When CaBNO₅ (P3₁21) is calculated with SevenNet-l3i5 (machine-learned potential), the cell volume per atom is 10.0 Å³/atom.
We ran LDA on C4H8N2O4 (C2/m) (remark: doubtful) and found that its hole conductivity effective mass (directional harmonic mean) is 5.388 m_0.
When KAgHgS2 (C2/m) (+3% biaxial strain in the (010) plane) is calculated with r2SCAN, the cell volume per atom is 28.2 Å³/atom.
We ran MACE-MPA-0 (machine-learned potential) on AgCo₆Ni (P4/mmm) and found that its formation enthalpy is 0.20 eV per atom.
When SnSe₃ (P4/nmm) is calculated with PBEsol, the cell volume per atom is 24.1 Å³/atom.
When Ru₅Nb₂Ta₂ (Immm) is calculated with PBEsol, the density of states within about 0.2 eV of the Fermi energy is 0.811 states/eV per atom, the arithmetic mean of the Voigt and Reuss shear moduli is 100.2 GPa, the modulus of elasticity (Hill average) is 266.4 GPa, the Poisson's ratio (Hill) is 0.329, the v_L (polycrystal) is 5.567 km/s and the polycrystalline transverse sound velocity is 2.808 km/s.
When BeCd6S7 (R3) is calculated with optPBE-vdW, the cell volume per atom is 24.2 Å³/atom.
When Cs3KPd2H4 (Amm2) is calculated with HSE12, the theoretical electronic band gap is 1.93 eV.
When HgLi₂GeS₂Se₂ (Fmm2) (+2% biaxial strain parallel to (001), zero out-of-plane strain) is calculated with r2SCAN, the conduction-band effective mass is 0.19 m_0.
We ran LDA on Nb3Cu4 (I4/mmm) and found that its formation enthalpy is 0.17 eV per atom.
When Sn₆Mn (Cmcm) is calculated with optB86b-vdW, the density of states within about 0.4 eV of the Fermi energy is 0.642 states/eV per atom, the spin polarisation in the vicinity of the Fermi level is -15.32 % and the maximum site-projected spin moment is 3.370 Bohr magnetons.
We ran r2SCAN+SOC on Ti2GeN (R-3m) and found that its formation enthalpy is -1.22 eV per atom.
We ran HSE06 on Al₃RuHf₂ (P6₃/mmc) and found that its formation enthalpy is -0.68 eV per atom.
We ran PET-OMat-S (machine-learned potential) on Al₃Ru₅ (Cmmm) (remark: not the ground state; without LO-TO splitting) and found that its top zone-centre optical mode is 326 cm-1.
When Cd₃BeS₂Te₂ (R3m) is calculated with MACE-MPA-0 (machine-learned potential) (remark: without LO-TO splitting), the top zone-centre optical mode is 476 cm-1.
When VZr₄B₃N₂ (R3̄m) is calculated with PET-OMat-S (machine-learned potential), the formation enthalpy is -1.01 eV per atom.
When Ni₇Ti (P6̄m2) is calculated with PET-OMat-S (machine-learned potential), the bulk modulus is 193 GPa.
We ran HSE06 on Ti₆C (P3̄1m) and found that its density of states within about 0.2 eV of the Fermi energy is 0.306 states/eV per atom.
When ZnBi2Te (R3m) (on the lattice of ZnSb2Te) is calculated with BEEF-vdW, the theoretical electronic band gap is 0.00 eV.
We ran r2SCAN on U4ReOsAl6 (P-3m1) (+4.5% uniaxial strain along [0001], other dimensions held) and found that its net magnetic moment μ is 0.91 μB/atom.
We ran rVV10 on Ge5H10N2Te2 (C2/c) (at 6 GPa) and found that its hole conductivity effective mass (directional harmonic mean) is 0.884 m_0.
We ran HSE06 on Ti₂Mg₂SrO₇ (P1) and found that its D_calc is 4.281 g cm⁻³, its mean distance to the closest neighbouring atom is 1.961 Å, its a-axis lattice constant is 5.713 Å, its b lattice parameter is 5.714 Å and its c-axis length is 8.639 Å.
When PdNi3GeSi3 (R3) (+1% uniaxial strain along [11-20]) is calculated with r2SCAN, the c-axis length is 8.180 Å, the D_calc is 7.371 g cm⁻³, the mean distance to the closest neighbouring atom is 2.383 Å, the distance from palladium to the closest atom in its first coordination shell is 2.472 Å, the largest Pd–ligand distance in the first coordination shell is 2.904 Å and the average transverse strain is -0.398 %.
We ran PBEsol on IrSr₂H₅ (I4mm) (remark: doubtful) and found that its static ε_r is 14.0.